Calculated properties

CoAg2Ba2O2Se2 (No. 139) by r2SCAN and PBEsol+U → strongest IR peak position 233 1/cm, integrated IR intensity (strongest peak) 2460 km/mol, total infrared absorption intensity 4232 km/mol, frequency of the highest polar LO mode 394 1/cm
tetragonal strontium hafnate by r2SCAN (remark: has imaginary modes) → clamped-ion dielectric permittivity ε(∞) 4.09, refr. index 2.02, linear birefringence 0.027, below-gap reflectance 0.114, αel 8.28 Å³ per formula unit, frequency of the highest polar LO mode 735 1/cm
CsAgN2O6 (No. 12) by r2SCAN (remark: without LO-TO splitting) → highest optical phonon frequency at Γ 1490 1/cm
Ag3Ga2AlSe6 (I-4) by r2SCAN → position of the strongest Raman peak 173 1/cm, strongest Raman peak area as % of total spectral area 61, Raman scattering efficiency of the most intense mode 4300 ×10⁻⁹ per cm per sr, total Raman efficiency S_tot 7000 ×10⁻⁹ per cm per sr, average electronic contribution to the dielectric constant 7.13